Calculated properties

Mg6BeSe3Te4 (#160); PET-MAD-S 1.6 (machine-learned potential); shear modulus (Hill average): 16.22 GPa; Young's modulus (Hill average): 43.07 GPa; elastic constant C11: 66.70 GPa; elastic constant C12: 29.39 GPa; elastic constant C13: 26.42 GPa; elastic constant C33: 78.64 GPa
FrKBr2 (#166); PET-MAD-S 1.6 (machine-learned potential); shear modulus (Hill average): 7.74 GPa; Young's modulus (Hill average): 19.10 GPa; elastic constant C11: 21.69 GPa; elastic constant C12: 5.87 GPa; elastic constant C13: 7.63 GPa; elastic constant C33: 22.09 GPa
InGa4Al2Sb7 (#160); PET-OMat-S (machine-learned potential); shear modulus (Hill average): 26.24 GPa; Young's modulus (Hill average): 65.49 GPa; elastic constant C11: 81.76 GPa; elastic constant C12: 25.37 GPa; elastic constant C13: 21.21 GPa; elastic constant C33: 90.85 GPa
Ba2HFI2 (#115); PET-MAD-S 1.6+D3(BJ) (machine-learned potential); shear modulus (Hill average): 17.34 GPa; Young's modulus (Hill average): 43.78 GPa; elastic constant C11: 57.45 GPa; elastic constant C12: 21.39 GPa; elastic constant C13: 23.11 GPa; elastic constant C33: 34.48 GPa
NaFePb2O6 (R3); PBEsol (remark: doubtful); shear modulus (Hill average): 40.89 GPa; Young's modulus (Hill average): 104.6 GPa; elastic constant C11: 178.9 GPa; elastic constant C12: 87.72 GPa; elastic constant C13: 46.47 GPa; elastic constant C33: 76.79 GPa
Ga2AlP2As (#164); PET-OMat-S (machine-learned potential); shear modulus (Hill average): 37.37 GPa; Young's modulus (Hill average): 97.14 GPa; elastic constant C11: 142.7 GPa; elastic constant C12: 52.56 GPa; elastic constant C13: 53.64 GPa; elastic constant C33: 124.0 GPa
LaMn2AlGaB (#99); r2SCAN (remark: doubtful); shear modulus (Hill average): 69.33 GPa; Young's modulus (Hill average): 166.4 GPa; elastic constant C11: 206.4 GPa; elastic constant C12: 17.99 GPa; elastic constant C13: 50.06 GPa; elastic constant C33: 184.2 GPa
ordered Mg0.375Zn0.625S0.625Se0.375 (#156); PET-OMat-S+D3(BJ) (machine-learned potential); shear modulus (Hill average): 24.47 GPa; Young's modulus (Hill average): 65.08 GPa; elastic constant C11: 99.66 GPa; elastic constant C12: 51.32 GPa; elastic constant C13: 40.33 GPa; elastic constant C33: 111.0 GPa
Ti3Ir2NiZn3 (#189); MACE-MPA-0 (machine-learned potential); shear modulus (Hill average): 41.22 GPa; Young's modulus (Hill average): 111.1 GPa; elastic constant C11: 183.4 GPa; elastic constant C12: 117.4 GPa; elastic constant C13: 84.69 GPa; elastic constant C33: 164.8 GPa
TiPd4 (I4/m); PET-MAD-S 1.6 (machine-learned potential); shear modulus (Hill average): 57.24 GPa; Young's modulus (Hill average): 153.5 GPa; elastic constant C11: 218.2 GPa; elastic constant C12: 113.7 GPa; elastic constant C13: 143.0 GPa; elastic constant C33: 210.3 GPa
ordered TlCd0.5Zn0.5F3 (#225); PBEsol; shear modulus (Hill average): 22.27 GPa; Young's modulus (Hill average): 60.82 GPa; elastic constant C11: 122.4 GPa; elastic constant C12: 52.00 GPa; elastic constant C44: 16.25 GPa
RuGe (#221); LDA; shear modulus (Hill average): 86.80 GPa; Young's modulus (Hill average): 233.5 GPa; elastic constant C11: 459.6 GPa; elastic constant C12: 147.6 GPa; elastic constant C44: 57.35 GPa; Poisson's ratio (Hill average): 0.345
LuScAs2O8 (#82); MACE-MPA-0 (machine-learned potential); shear modulus (Hill average): 61.52 GPa; Young's modulus (Hill average): 162.8 GPa; highest zone-centre vibration of the computed cell: 763.1 cm⁻¹; energy of mixing from LuAsO4 and ScAsO4 in the I41/a structure: 3.815 meV/atom; Poisson's ratio (Hill average): 0.323; longitudinal speed of sound in a polycrystal: 6.171 km/s
ZrAlZn (I4mm); PET-MAD-S 1.6 (machine-learned potential); shear modulus (Hill average): 38.52 GPa; Young's modulus (Hill average): 102.2 GPa; elastic constant C11: 137.6 GPa; elastic constant C12: 79.93 GPa; elastic constant C13: 69.62 GPa; elastic constant C33: 175.2 GPa
TaNi5 (#65); PET-OMat-S (machine-learned potential); shear modulus (Hill average): 90.60 GPa; Young's modulus (Hill average): 237.0 GPa; Poisson's ratio (Hill average): 0.308; longitudinal speed of sound in a polycrystal: 5.418 km/s; transverse speed of sound in a polycrystal: 2.853 km/s; elastic Debye temperature: 417.2 K
HfWGa4 (#216); PET-OMat-S (machine-learned potential); shear modulus (Hill average): 4.25 GPa; Young's modulus (Hill average): 12.59 GPa; elastic constant C11: 135.7 GPa; elastic constant C12: 111.2 GPa; elastic constant C44: 1.70 GPa; Poisson's ratio (Hill average): 0.482
Sc3Ru2Au (#65); PET-OMat-S (machine-learned potential); shear modulus (Hill average): 50.61 GPa; Young's modulus (Hill average): 134.2 GPa; Poisson's ratio (Hill average): 0.325; longitudinal speed of sound in a polycrystal: 4.806 km/s; transverse speed of sound in a polycrystal: 2.445 km/s; elastic Debye temperature: 314.5 K
ordered Hg0.6Zn0.4Se (#160); Stillinger-Weber (force field); shear modulus (Hill average): 21.93 GPa; Young's modulus (Hill average): 58.39 GPa; elastic constant C11: 96.25 GPa; elastic constant C12: 45.42 GPa; elastic constant C13: 38.30 GPa; elastic constant C33: 85.42 GPa
ZnSc2In (#63); PBEsol; shear modulus (Hill average): 38.13 GPa; Young's modulus (Hill average): 98.48 GPa; Poisson's ratio (Hill average): 0.291; longitudinal speed of sound in a polycrystal: 4.791 km/s; transverse speed of sound in a polycrystal: 2.600 km/s; elastic Debye temperature: 318.8 K
vanadium aluminum carbide (#166); PET-OMAD-S (machine-learned potential); shear modulus (Hill average): 74.14 GPa; Young's modulus (Hill average): 192.9 GPa; elastic constant C11: 284.0 GPa; elastic constant C12: 93.13 GPa; elastic constant C13: 94.58 GPa; elastic constant C33: 325.1 GPa; vs expt.: V2AlC (P63/mmc): shear modulus = 116 GPa, Young's modulus = 277 GPa (polycrystal, sound velocity)
In3AlPSb3 (Amm2); PET-MAD-S 1.6 (machine-learned potential); shear modulus (Hill average): 22.20 GPa; Young's modulus (Hill average): 57.77 GPa; Poisson's ratio (Hill average): 0.301; Vickers hardness (empirical estimate): 3.353 GPa; longitudinal speed of sound in a polycrystal: 3.903 km/s; transverse speed of sound in a polycrystal: 2.082 km/s
Tl7InS4 (#156); PET-MAD-S 1.6 (machine-learned potential); shear modulus (Hill average): 9.25 GPa; Young's modulus (Hill average): 23.89 GPa; highest zone-centre vibration of the computed cell: 205.9 cm⁻¹; energy of mixing from In2S and Tl2S in the P-3m1 structure: 1.218 meV/atom; Poisson's ratio (Hill average): 0.292; longitudinal speed of sound in a polycrystal: 2.029 km/s
PbGeSi2O8 (#71); PET-OMAD-S (machine-learned potential); shear modulus (Hill average): 108.8 GPa; Young's modulus (Hill average): 281.0 GPa; Poisson's ratio (Hill average): 0.292; longitudinal speed of sound in a polycrystal: 7.490 km/s; transverse speed of sound in a polycrystal: 4.061 km/s; elastic Debye temperature: 631.8 K
TiCuZnGe (#47); PET-OMAD-S (machine-learned potential); shear modulus (Hill average): 61.61 GPa; Young's modulus (Hill average): 158.1 GPa; Poisson's ratio (Hill average): 0.283; longitudinal speed of sound in a polycrystal: 5.219 km/s; transverse speed of sound in a polycrystal: 2.871 km/s; elastic Debye temperature: 396.7 K
Cs4Na3LiSe4 (I-42m); PET-OMAD-S+D3(BJ) (machine-learned potential); shear modulus (Hill average): 12.20 GPa; Young's modulus (Hill average): 31.23 GPa; highest zone-centre vibration of the computed cell: 279.5 cm⁻¹; energy of mixing from CsNaSe and CsLiSe in the P4/nmm structure: 10.77 meV/atom; Poisson's ratio (Hill average): 0.280; longitudinal speed of sound in a polycrystal: 3.030 km/s
Sr3La2O5Te (P4/mmm); SevenNet-l3i5 (machine-learned potential) (remark: doubtful: it relaxed to a cell whose proportions differ from the given one's by over 8%); shear modulus (Hill average): 13.83 GPa; Young's modulus (Hill average): 38.40 GPa; elastic constant C11: 69.47 GPa; elastic constant C12: 51.32 GPa; elastic constant C13: 50.98 GPa; elastic constant C33: 70.91 GPa
CsBaAs (#129); PBEsol; shear modulus (Hill average): 7.21 GPa; Young's modulus (Hill average): 19.10 GPa; elastic constant C11: 28.23 GPa; elastic constant C12: 18.03 GPa; elastic constant C13: 10.01 GPa
Sc2RhAu (#123); MACE-MPA-0 (machine-learned potential); shear modulus (Hill average): 38.33 GPa; Young's modulus (Hill average): 102.0 GPa; elastic constant C11: 148.0 GPa; elastic constant C12: 76.91 GPa; elastic constant C13: 80.30 GPa; elastic constant C33: 135.6 GPa
RbRhTe2 (#166); PET-OMat-S (machine-learned potential); shear modulus (Hill average): 21.46 GPa; Young's modulus (Hill average): 54.86 GPa; elastic constant C11: 91.10 GPa; elastic constant C12: 33.33 GPa; elastic constant C13: 21.90 GPa; elastic constant C33: 52.56 GPa
BiAlF6 (#148); PET-MAD-S 1.6 (machine-learned potential) (remark: doubtful: it relaxed to a cell whose proportions differ from the given one's by over 8%); shear modulus (Hill average): 21.38 GPa; Young's modulus (Hill average): 48.11 GPa; elastic constant C11: 45.22 GPa; elastic constant C12: -8.16 GPa; elastic constant C13: 18.86 GPa; elastic constant C33: 68.59 GPa
K6OTe2 (#225); SevenNet-l3i5 (machine-learned potential); shear modulus (Hill average): 7.83 GPa; Young's modulus (Hill average): 19.74 GPa; elastic constant C11: 24.42 GPa; elastic constant C12: 8.42 GPa; elastic constant C44: 7.72 GPa; Poisson's ratio (Hill average): 0.261
TaCuGe (P63/mmc); PET-OMat-S (machine-learned potential); shear modulus (Hill average): 54.53 GPa; Young's modulus (Hill average): 146.6 GPa; elastic constant C11: 213.6 GPa; elastic constant C12: 124.5 GPa; elastic constant C13: 133.5 GPa; elastic constant C33: 202.9 GPa